Simulation summary

Crystal & System & Theory & Remark & Result \\
\hline
bare tungsten(110) & reaction C5H15N2Si* → CH3* + C4H12N2Si* at a full inhibitor layer of tris(dimethylamino)(methyl)silane (bound by SiMe(NMe2)3 → SiC5H15N2* + C2H6N*; 1.3 per nm²), supercell area of 1.48 nm² & transition-state theory on r2SCAN+rVV10 & this method missed its lab check on layers' densities and losses; a higher saddle may lie on the way; with estimated vibrations & Arrhenius activation energy of the forward reaction (250 °C) 1.18 eV; log10 of the prefactor of the forward reaction in s⁻¹ (250 °C) 12.9; log10 of the rate constant of the forward reaction in s⁻¹ (250 °C) 1.6; log10 of the forward rate per site in s⁻¹, ignoring the reverse reaction (250 °C) 1.6 \\
amorphous HfO2 with 6.7 OH per nm² & reaction C7H8N* + H* → toluidine at a full inhibitor layer of p-toluidine (bound by toluidine + OH* → C7H8N* + H2O; 4.2 per nm²), 1.19 nm² cell & transition-state theory on ωB97M-V//r2SCAN+rVV10 & r2SCAN+rVV10 missed its lab check on layers' densities and losses; one patch of a glass that a learned potential made & Arrhenius activation energy of the forward reaction (250 °C) 0.66 eV; log10 of the rate constant of the forward reaction in s⁻¹ (250 °C) 6.6; log10 of the reverse rate constant in s⁻¹ (250 °C) 10.0; Arrhenius activation energy of desorption of the gaseous product (250 °C) 1.30 eV; log10 of the rate constant of desorption of the gaseous product in s⁻¹ (250 °C) 6.5 \\